First-principles data

We ran HISS on AgPS [Pnma] (at 1.5 GPa) and found that its calculated band gap is 1.23 eV.
When Y3Si2 [P4/mbm] (on the lattice of Sc3Si2) is calculated with HSE, the calculated band gap is 0.00 eV.
When InGa2As3 [Imm2] is calculated with mBJ, the calculated band gap is 1.04 eV.
We ran HSE on NbMo2Se2Te4 [P3m1] (-1.5% biaxial strain in the (0001) plane) and found that its calculated band gap is 0.00 eV.